First-principles data

| Formula | Space group | Theory | Compression modulus [GPa] |
|---|---|---|---|
| La2CuC | Immm | DFT-PBEsol | 41 |
| Sc3SeS | P2/m | SevenNet-0 (machine-learned potential) | 52 |
| TiIrAl5 | P4/mmm | HISS | 134 |
| Mg2Nb2O7 | C2/m | DFT-PBEsol | 109 |
| TlPO4 (thallic phosphate) | Cmcm | DFT-PBEsol | 71 |
| Ti3C2Ta | P63/mmc | DFT-PBEsol | 191 |
| NbMoSiGe | Pmm2 | PET-OMAD-S (machine-learned potential) | 171 |
| MgAu6In | P-6m2 | DFT-PBEsol | 140 |